Simulation summary

Al1 Mg1 P3 Si1 [C222], temperature: 300, mass of: Al, mass: 69.7 / Boltzmann equation in r2SCAN, with Al's mass set to 69.7 / r2SCAN Boltzmann-transport lattice thermal conductivity κ_lat at room temperature, averaged over x, y and z, with the mass of one element artificially changed 24.93 W/(m K) / lattice thermal conductivity along the most conductive direction at room temperature (BTE, r2SCAN, atomic mass of one element changed) 28.59 W/(m K) / lattice thermal conductivity along the least conductive direction at room temperature (BTE, r2SCAN, one element's atomic mass modified) 20.50 W/(m K) / lattice thermal conductivity anisotropy κ_max/κ_min at room temperature with one element's mass changed (BTE, r2SCAN) 1.39 / isotopically pure average lattice thermal conductivity at room temperature (r2SCAN, BTE, one element's mass changed) 25.23 W/(m K) / mean fractional linewidth ⟨Γ/ω⟩ at room temperature from the phonon BTE (r2SCAN, one element assigned a different mass) 0.50 %
B2 S4 Zn1 [I-4], temperature: 300, mass of: Zn, mass: 9.0 / Boltzmann equation in r2SCAN, with Zn's mass set to 9 / r2SCAN Boltzmann-transport lattice thermal conductivity κ_lat at room temperature, averaged over x, y and z, with the mass of one element artificially changed 37.05 W/(m K) / lattice thermal conductivity along the most conductive direction at room temperature (BTE, r2SCAN, atomic mass of one element changed) 43.43 W/(m K) / lattice thermal conductivity along the least conductive direction at room temperature (BTE, r2SCAN, one element's atomic mass modified) 33.85 W/(m K) / lattice thermal conductivity anisotropy κ_max/κ_min at room temperature with one element's mass changed (BTE, r2SCAN) 1.28 / isotopically pure average lattice thermal conductivity at room temperature (r2SCAN, BTE, one element's mass changed) 38.13 W/(m K) / mean fractional linewidth ⟨Γ/ω⟩ at room temperature from the phonon BTE (r2SCAN, one element assigned a different mass) 0.52 %
Ge7 O16 Ti1 [Cmmm], temperature: 300, mass of: Ti, mass: 54.9 / Boltzmann equation in r2SCAN, with Ti's mass set to 54.9 / r2SCAN Boltzmann-transport lattice thermal conductivity κ_lat at room temperature, averaged over x, y and z, with the mass of one element artificially changed 26.90 W/(m K) / lattice thermal conductivity along the most conductive direction at room temperature (BTE, r2SCAN, atomic mass of one element changed) 30.88 W/(m K) / lattice thermal conductivity along the least conductive direction at room temperature (BTE, r2SCAN, one element's atomic mass modified) 24.86 W/(m K) / lattice thermal conductivity anisotropy κ_max/κ_min at room temperature with one element's mass changed (BTE, r2SCAN) 1.24 / isotopically pure average lattice thermal conductivity at room temperature (r2SCAN, BTE, one element's mass changed) 27.78 W/(m K) / mean fractional linewidth ⟨Γ/ω⟩ at room temperature from the phonon BTE (r2SCAN, one element assigned a different mass) 1.15 %
chalcopyrite BeSiN2 [I-42d], temperature: 300, grain: 20, mass of: Be, mass: 28.1 / Boltzmann equation in r2SCAN, with Be's mass set to 28.1 / r2SCAN Boltzmann-transport lattice thermal conductivity κ_lat at room temperature, averaged over x, y and z, with the mass of one element artificially changed 99.86 W/(m K) / lattice thermal conductivity along the most conductive direction at room temperature (BTE, r2SCAN, atomic mass of one element changed) 111.75 W/(m K) / lattice thermal conductivity along the least conductive direction at room temperature (BTE, r2SCAN, one element's atomic mass modified) 93.92 W/(m K) / lattice thermal conductivity anisotropy κ_max/κ_min at room temperature with one element's mass changed (BTE, r2SCAN) 1.19 / isotopically pure average lattice thermal conductivity at room temperature (r2SCAN, BTE, one element's mass changed) 100.70 W/(m K) / mean fractional linewidth ⟨Γ/ω⟩ at room temperature from the phonon BTE (r2SCAN, one element assigned a different mass) 0.38 %
O7 Pd3 Zn1 [R-3], temperature: 300, mass of: Zn, mass: 24.3 / Boltzmann equation in r2SCAN, with Zn's mass set to 24.3 / r2SCAN Boltzmann-transport lattice thermal conductivity κ_lat at room temperature, averaged over x, y and z, with the mass of one element artificially changed 48.09 W/(m K) / lattice thermal conductivity along the most conductive direction at room temperature (BTE, r2SCAN, atomic mass of one element changed) 67.08 W/(m K) / lattice thermal conductivity along the least conductive direction at room temperature (BTE, r2SCAN, one element's atomic mass modified) 10.11 W/(m K) / lattice thermal conductivity anisotropy κ_max/κ_min at room temperature with one element's mass changed (BTE, r2SCAN) 6.63 / isotopically pure average lattice thermal conductivity at room temperature (r2SCAN, BTE, one element's mass changed) 50.22 W/(m K) / mean fractional linewidth ⟨Γ/ω⟩ at room temperature from the phonon BTE (r2SCAN, one element assigned a different mass) 0.60 %
As4 Br1 Pr1 Sr2 Y2 [R-3m], temperature: 300, mass of: Sr, mass: 40.0 / Boltzmann equation in r2SCAN+rVV10, with Sr's mass set to 40 / r2SCAN Boltzmann-transport lattice thermal conductivity κ_lat at room temperature, averaged over x, y and z, with the mass of one element artificially changed 4.29 W/(m K) / lattice thermal conductivity along the most conductive direction at room temperature (BTE, r2SCAN, atomic mass of one element changed) 5.34 W/(m K) / lattice thermal conductivity along the least conductive direction at room temperature (BTE, r2SCAN, one element's atomic mass modified) 2.18 W/(m K) / lattice thermal conductivity anisotropy κ_max/κ_min at room temperature with one element's mass changed (BTE, r2SCAN) 2.45 / isotopically pure average lattice thermal conductivity at room temperature (r2SCAN, BTE, one element's mass changed) 4.31 W/(m K) / mean fractional linewidth ⟨Γ/ω⟩ at room temperature from the phonon BTE (r2SCAN, one element assigned a different mass) 0.92 %
As3 Cs1 Ge1 Rb4 [Pnma], temperature: 300, mass of: As, mass: 31.0 / Boltzmann equation in r2SCAN, with As's mass set to 31 / r2SCAN Boltzmann-transport lattice thermal conductivity κ_lat at room temperature, averaged over x, y and z, with the mass of one element artificially changed 0.42 W/(m K) / lattice thermal conductivity along the most conductive direction at room temperature (BTE, r2SCAN, atomic mass of one element changed) 0.53 W/(m K) / lattice thermal conductivity along the least conductive direction at room temperature (BTE, r2SCAN, one element's atomic mass modified) 0.31 W/(m K) / lattice thermal conductivity anisotropy κ_max/κ_min at room temperature with one element's mass changed (BTE, r2SCAN) 1.70 / isotopically pure average lattice thermal conductivity at room temperature (r2SCAN, BTE, one element's mass changed) 0.42 W/(m K) / mean fractional linewidth ⟨Γ/ω⟩ at room temperature from the phonon BTE (r2SCAN, one element assigned a different mass) 5.08 %